DFT results

1. pristine GaP(110): r2SCAN ΔSCF on r2SCAN+rVV10 geometries core-level P 2p3/2 binding energy (interior line, about 4 Å deep, from the vacuum level, calibrated to one measured line) 133.77 eV
2. polar orthorhombic (Pca21) Hf$_{0.5}$Zr$_{0.5}$O$_{2}$ with Nb on 6.25% of the cation sites and N on 3.12% of the anion sites, stress-free, one quasi-random Hf15Zr15Nb2O62N2 cell, uniform polarization reversal through the tetragonal structure: r2SCAN+rVV10 (remark: not checked against measurements) switching barrier 52.9 meV per formula unit, energy of the reversed state relative to the start, with the dopants left in place -1.4 meV per formula unit, spontaneous polarization (half the charge switched along c) 53.1 μC/cm²
3. H$_{2}$S adsorbate on an unpassivated Si$_{0.5}$Ge$_{0.5}$(100) substrate, p(2×2) buckled-dimer reconstruction, coverage 0.82 per nm², intact: r2SCAN+rVV10 (remark: one random arrangement of the alloy; at best metastable, as a reacted form is lower in r2SCAN+rVV10) shortest bond from adsorbate S to surface Si 2.37 Å, largest change in S-H bond length on adsorption 0.040 Å
4. non-crystalline In-Ga oxide of metal composition In:Ga = 3:1, In atom (bonded to 5 O at 2.10 to 2.24 Å), defect-free, quenched sample 2: r2SCAN with semicore states (remark: such values missed their lab check, which had only other elements; a learned potential made the glass) quadrupole coupling C_Q of ¹¹⁵In 297 MHz
5. Ni segregated at the Σ5 (210)[001] symmetric tilt grain boundary in bcc Mo, substituting for Mo 2.4 Å from the boundary plane, one solute atom per 0.89 nm²: r²SCAN (remark: this method missed its lab check) segregation energy from a substitutional site in bulk Mo (negative if bound) -0.81 eV
6. Mo(CO)6 adsorbed on Ge(100)-(2×1), with one H on each dimer atom, coverage 0.78 per nm², intact: r2SCAN+rVV10 deformation energy of the surface 0.00 eV, deformation energy of the adsorbate 0.01 eV, interaction energy of the deformed adsorbate and surface -0.46 eV, nonlocal dispersion term of the adsorption energy -0.36 eV
7. amorphous In-Ga-Zn oxide (In:Ga:Zn = 4:2:3), Ga atom (bonded to 4 O; to 5 O without the defect; 2.38 Å from the defect) at interstitial H (charge +1; as a hydroxyl; nearest metals Ga at 2.4 Å, Zn at 2.5 Å, In at 2.5 Å, Zn at 2.7 Å and In at 2.7 Å): HSE06 on r2SCAN geometries (remark: such values missed their lab check; a learned potential made the glass) quadrupole coupling C_Q of ⁷¹Ga -11.1 MHz
8. EtNH2 adsorbed on α-cristobalite SiO2(101) with 4.9 single silanols per nm², coverage 0.61 per nm², intact: HSE06-D3//r2SCAN+rVV10 (remark: the same calculation in r2SCAN+rVV10 missed its lab check) adsorption energy (negative if bound) -0.91 eV
9. F adsorbed on clean TiN(100), coverage 5.6 nm⁻², 0.71 nm² cell: r2SCAN+rVV10 work function 5.77 eV, change in work function from the unmodified surface 2.97 eV
10. a free-standing (111) film of 3 cation layers cut from polar orthorhombic (Pca21) ZrO2, polar axis c, with 4 H2O taken up on each face and 1 × (H⁺ taken off on the positive face and H⁺ added on the negative face) per 46 Å² cell: r2SCAN+rVV10 (remark: not checked against measurements) surface energy (mean of both faces, relative to the crystal and free H2O at 0 K) -0.31 J/m2, energy relative to the bulk monoclinic (P21/c) phase and free H2O at 0 K -111.3 meV per cation, energy of the crystal that it was cut from relative to the bulk monoclinic (P21/c) phase 34.8 meV per cation, energy change from the bare film (per cell, taking up H2O, negative if favorable) -10.443 eV
11. AlN(10$\bar{1}$0) with 1 ML NH$_{2}$ atop surface Al and 1 ML H atop surface N (one per site), band of the antisymmetric N-H stretch of NH2 bonded to Al and Hf (one mode per cell) at the reacting site after the step N-H* + HfCl4 → N-HfCl3* + HCl, 0.9 nm² cell: PBEsol (remark: not checked against measurements; the product may have lower forms; rough, from few k-points) infrared intensity (per cell, summed over both in-plane directions) 30 km/mol
12. gas-phase ion-pair formation e⁻ + SeH(OMe) → SeH⁻ + OCH3⁺ (rearranged) + e⁻: B2GP-PLYP-D3(BJ)//ωB97X-D3(BJ) (remark: not checked against measurements) thermochemical threshold energy at 0 K 7.22 eV
13. zinc blende AlN with Cr on 41.7% of the cation sites, stress-free, one quasi-random Al28Cr20N48 cell: r2SCAN+rVV10 (remark: an electronic state is unsure) volume per cation site 21.44 Å³, net spin moment of the cell (from a start with parallel spins) 58 μB
14. Cu adatom on Al-terminated θ-CuAl2(110), top atoms shifted to the lowest form found in the cut's own cell: r2SCAN + transition-state theory with r2SCAN vibrations (remark: this method missed its lab check on pure metals' adatoms) log10 of the defect's own diffusion coefficient in cm²/s at 300 °C (along [1-11]) -8.0, log10 of the surface mass-transport diffusivity δD in cm³/s at 100 °C (along [1-11], stoichiometric crystal) -26.1, log10 of the surface mass-transport diffusivity δD in cm³/s at 300 °C (along [1-11], stoichiometric crystal) -20.7, log10 of the surface mass-transport diffusivity δD in cm³/s at 400 °C (along [1-11], stoichiometric crystal) -19.2
15. ditantalum silicide (Ta$_{2}$Si) in #140: r²SCAN (remark: not checked against measurements) ballistic conductance per area (across the (001) plane) 0.496 ×10¹⁵ S/m², ballistic conductance per area (across the (100) plane) 0.413 ×10¹⁵ S/m², ballistic conductance per area (across the (110) plane) 0.417 ×10¹⁵ S/m², ballistic conductance per area (across the (101) plane) 0.464 ×10¹⁵ S/m², ballistic conductance per area (across the (111) plane) 0.466 ×10¹⁵ S/m², ballistic conductance per area (mean over all planes) 0.452 ×10¹⁵ S/m²
16. elemental tantalum (Ta) in #136, silicon diffusing interstitially: r²SCAN (remark: this method missed its lab check) energy of the highest saddle above the substitutional guest 3.72 eV
17. HfO$_{2}$/SiO$_{2}$ bilayer on (001)-oriented Si$_{0.5}$Ge$_{0.5}$ epitaxially strained to the Si lattice, Si atom (bonded to 4 O at 1.61 to 1.63 Å; 1.9 Å into the amorphous SiO2 from the Si0.5Ge0.5/SiO2 interface at the channel's upper face) in a stack: r2SCAN ΔSCF on HSE06 geometries (remark: atoms' shifts narrowly missed their lab check; one small model of the interface; the alloy is an ordered stand-in; the frozen core made Si's shifts 12% too large in test molecules; includes this model's interface dipole) core-level Si 2p binding-energy shift (relative to the mean line inside the Si0.5Ge0.5) 3.75 eV
18. amorphous InGaZnO4 of low density (4.75 g/cm³), Zn atom (neighbours O at 1.88, 1.91 and 1.95 Å; nearest metal Ga at 2.97 Å; 4.56 Å from the defect) at an O vacancy (charge +1; the missing O was bonded to 1 In, 2 Ga and 1 Zn; nearest metals Ga at 1.9 Å, Ga at 2.1 Å, In at 2.3 Å, Zn at 2.5 Å and Ga at 2.9 Å): HSE06 on r2SCAN geometries (remark: not checked against measurements; a learned potential made the glass; the isotropic part lacks core polarization; this form is never the stable one in HSE06) isotropic ⁶⁷Zn hyperfine coupling 27.9 MHz, principal ⁶⁷Zn hyperfine value (smallest in size) 26.9 MHz, principal ⁶⁷Zn hyperfine value (middle in size) 27.5 MHz, principal ⁶⁷Zn hyperfine value (largest in size) 29.2 MHz
19. P_Ni substitutional defect at the (110) twin boundary in MnP-type NiSi, one solute atom per 0.68 nm²: PBEsol (remark: not checked against measurements; the fracture surfaces are metastable) Rice-Wang change in the work of separation per solute atom (negative if embrittling) (solute at its most stable site on either fracture surface) -2.68 eV
20. Tc + Pb system (two neutral atoms in free space), lowest electronic state found, spin-unrestricted: scalar-relativistic ωB97M-V (remark: unlike r2SCAN's) net number of unpaired spins (1.6 Å apart) 1
21. atomic O adsorbed on bare bixbyite Y2O3(111), coverage 0.52 per nm²: r2SCAN+rVV10 deformation energy of the surface 0.79 eV, interaction energy of the deformed adsorbate and surface -3.77 eV, nonlocal dispersion term of the adsorption energy -0.10 eV, zero-point energy change on adsorption 0.07 eV, highest harmonic wavenumber of the adsorbate 852 cm-1
22. crystalline Si$_{3}$Ge (P-4m2) with 7.5×10²⁰ cm⁻³ of Sb impurities at 2.08% Si-site occupancy, ordered alloy, periodic array of neutral dopants, site beside 2 Si and 2 Ge, at the undoped r2SCAN lattice, site symmetry mm2, no spin-orbit coupling: LAK on r2SCAN geometries (remark: the same calculation in HSE06 missed its lab check; another form is close in energy, and other methods may prefer it) calculated change in the band gap on doping (between the host-like band edges) -0.015 eV
23. Al–Cl bond cleavage AlCl* → Al* + Cl* on the Al/Ir-terminated (110) face of IrAl: rev-vdW-DF2 Al-Cl distance in the transition state (breaking bond) 2.78 Å, magnitude of the transition state's imaginary frequency (rigid slab) 112 cm-1, net Bader charge on the adsorbate in the transition state 0.58 e, zero-point correction to the forward barrier -0.02 eV
24. gas-phase reaction As(OMe)3 → As(OMe)2 + OMe: a collision-limit estimate on ωB97M(2)//PBE0-D3(BJ) (remark: not checked against measurements) log10 of an upper bound on the high-pressure rate constant in s⁻¹ (200 °C) -17.5, log10 of an upper bound on the high-pressure rate constant in s⁻¹ (300 °C) -11.1, log10 of an upper bound on the high-pressure rate constant in s⁻¹ (400 °C) -6.6